Simulation summary

CuPt$_2$(001) [Pnma, orthorhombic], 4.1-Å-thick slab by PBEsol -> work function φ 5.20 eV
Ir$_5$W$_4$Zn [P4/mmm, tetragonal] by PBEsol -> single-crystal elastic constant C33 466.8 GPa, single-crystal elastic constant C44 210.2 GPa, VRH Poisson's ratio 0.271, polycrystalline longitudinal elastic wave velocity v$_l$ 5.243 km s⁻¹, isotropic aggregate V$_S$ 2.941 km s⁻¹, Debye temperature from elastic constants 399.8 K
Al$_5$As$_7$In$_3$P [R3m, rhombohedral], neutral As-site vacancy (VAs) (site 1 of 7), 48-atom simulation cell, with respect to the elemental phases by r2SCAN -> defect formation energy 4.57 eV
Ga$_3$Nb$_4$Ta [C2/c, monoclinic], neutral Ta-site vacancy (VTa), 32-atom supercell by r2SCAN -> average outward displacement of the defect's nearest neighbors -0.089 angstrom, maximum host-atom displacement Δr$_{max}$ 0.199 angstrom